SiO2/Si(001) (model 3), Si dangling bond (backed by three Si, a centre of the Pb family) with B in place of the Si (charge 0; 1.2 Å into the Si from the interface; nearest its centre are B at 0.0 Å, Si at 2.0 Å and Si at 2.0 Å) in a stack by PBEsol on HSE06 geometries (remark: atoms' shifts narrowly missed their lab check; one small model of the interface) -> defect-induced Si 2p BE shift in the initial-state approximation (one atom, 3.8 Å from the defect center) 0.02 eV, defect-induced ΔEB(Si 2p) (initial state, one atom 3.9 Å from the defect center, lower of 2 distinct values there) -0.05 eV, change in Si 2p binding energy on introducing the defect (initial-state model, single atom, higher in value of 2 kinds of site 3.9 Å from the defect centre) 0.01 eV, defect-induced O 1s BE shift in the initial-state approximation (one atom, 4.0 Å from the defect center) -0.05 eV, defect-induced Si 2p BE shift in the initial-state approximation (one atom, 4.1 Å from the defect center) -0.02 eV, defect-induced O 1s BE shift in the initial-state approximation (one atom, 4.1 Å from the defect center) 0.00 eV